r2SCAN predicts that GaZnTi<sub>4</sub>C<sub>2</sub> in P-6m2 has a reflectance (450 nm) of 49 %, a reflectance (550 nm) of 45 %, a reflectance (633 nm) of 42 % and a reflectance (650 nm) of 41 %.

r2SCAN gives In<sub>2</sub>Ir<sub>2</sub>RhMgY<sub>3</sub> in Amm2 a reflectance (450 nm) of 53 %, a reflectance (550 nm) of 52 %, a reflectance (633 nm) of 51 % and a reflectance (650 nm) of 53 %.

r2SCAN predicts that SrMgRh2Ge2 in P4mm has a reflectance (450 nm) of 48 %, a reflectance (550 nm) of 48 %, a reflectance (633 nm) of 49 % and a reflectance (650 nm) of 49 %.

r2SCAN gives SnRh<sub>4</sub>Y<sub>5</sub> in P4/mmm a reflectance (450 nm) of 41 %, a reflectance (550 nm) of 45 %, a reflectance (633 nm) of 52 % and a reflectance (650 nm) of 54 %.

r2SCAN predicts that C15 Pt<sub>2</sub>Ho has a reflectance (450 nm) of 64 %, a reflectance (550 nm) of 62 %, a reflectance (633 nm) of 51 % and a reflectance (650 nm) of 49 %.

r2SCAN predicts that Ru<sub>7</sub>Zr<sub>4</sub>As<sub>6</sub> in Im-3m has a reflectance (450 nm) of 52 %, a reflectance (550 nm) of 53 %, a reflectance (633 nm) of 47 % and a reflectance (650 nm) of 48 %.

r2SCAN predicts that Cu<sub>2</sub>Pd<sub>3</sub>Hf<sub>2</sub> in C2/m has a reflectance (450 nm) of 47 %, a reflectance (550 nm) of 48 %, a reflectance (633 nm) of 52 % and a reflectance (650 nm) of 52 %.

r2SCAN predicts that CoFe<sub>3</sub>La<sub>2</sub> in R-3m has a reflectance (450 nm) of 53 %, a reflectance (550 nm) of 57 %, a reflectance (633 nm) of 59 % and a reflectance (650 nm) of 59 %.

r2SCAN gives beta-Ga<sub>2</sub>Au<sub>7</sub> a reflectance (450 nm) of 63 %, a reflectance (550 nm) of 69 %, a reflectance (633 nm) of 72 % and a reflectance (650 nm) of 73 %.

r2SCAN gives YAgP2 in P4/nmm a reflectance (450 nm) of 38 %, a reflectance (550 nm) of 43 %, a reflectance (633 nm) of 40 % and a reflectance (650 nm) of 40 %.

r2SCAN predicts that C15 Cu<sub>2</sub>Mg has a reflectance (450 nm) of 64 %, a reflectance (550 nm) of 78 %, a reflectance (633 nm) of 77 % and a reflectance (650 nm) of 76 %.

r2SCAN predicts that ZnSrC in C2/m has a reflectance (450 nm) of 46 %, a reflectance (550 nm) of 56 %, a reflectance (633 nm) of 56 % and a reflectance (650 nm) of 56 %.